Ta2AlC MAX phase [P63/mmc], (11-20) surface, 4.6 Å film / hybrid DFT (HSE06) / calculated E$_{gap}$: 0.0 eV [measured: bulk Ta2AlC (211 MAX phase, P63/mmc): band gap = 0 eV (a metal, no gap)]
TiPdNiAu [I$\bar{4}$m2, no. 119] / EAM (force field) / average volume per atom: 15 Å³ per atom
MnFePd$_{2}$Ni$_{4}$ [Pmm2, no. 25], neutral nickel vacancy defect (site 1 of 4), 32-atom cell / DFT (PBEsol) / density of states within about 0.4 eV of the Fermi energy: 0.913 states/eV per atom / electron spin polarization in an energy window around E$_{F}$: -20.93 % / net spin magnetisation per cell: 37.71 μ_B / max. atomic spin moment m$_{s}$: 3.474 μ_B
ordered Cd$_{0.75}$Zn$_{0.25}$Se$_{0.625}$Te$_{0.375}$ [P3m1, no. 156], phosphorus on the selenium site (site 2 of 5), 1 in 15 / hybrid DFT (HSE06) (remark: doubtful) / calculated largest spacing between adjacent energy levels near the Fermi level: 1.086 eV
Ta$_{5}$Co [Cmmm, no. 65], (0 1 0)-oriented surface, 13.3 Å film / PET-OMat-S (machine-learned potential) / surface energy γ: 2.5 J m-2
Sr$_{2}$Rh$_{4}$Sn$_{3}$Sb [C222, no. 21], lead on the tin site (5-fold site), 1 in 9 / MS-PBEl (remark: doubtful: it includes the strain energy of another functional's geometry) / substitutional energy: 0.9 eV
Hf$_{3}$Au$_{2}$Al [Fd$\bar{3}$m, no. 227], neutral gold-on-aluminum antisite defect, 24-atom cell / DFT (r2SCAN) / average nearest-neighbor outward relaxation at the defect site: 0.085 Å / largest displacement of a host atom: 0.086 Å
MoCoNi$_{2}$ [I4/mmm, no. 139], (1 0 0)-oriented surface, 7.0 Å film / hybrid DFT (HSE06) / E$_{vac}$ − E$_{F}$: 4.6 eV
ordered Mg$_{0.75}$Cd$_{0.25}$S$_{0.75}$Se$_{0.25}$ [Pmmm, no. 47] / DFT (PBEsol) / calculated E$_{gap}$: 1.0 eV
PtCu4Ga [P-3m1] / SevenNet-l3i5 (machine-learned potential) / frequency of the lowest Γ-point optical mode (negative values denote imaginary frequencies): 71.51 cm^-1
AuAl [P4/nmm, no. 129], (1 1 0)-oriented surface, 10.0 Å film / hybrid DFT (HSE06) / E$_{vac}$ − E$_{F}$: 4.5 eV
HfSn3SSe7 [P3m1], Te substituting for Se (site 4 of 7), 1 in 21 / HSE06+D3(BJ) (remark: doubtful: it includes the strain energy of another functional's geometry) / substitutional energy: 0.6 eV